At the hybrid DFT (HSE06) level, C14H11N3S2 (P-1) shows a calculated least direct gap of 1.79 eV and a calculated band gap with spin-orbit coupling of 1.72 eV.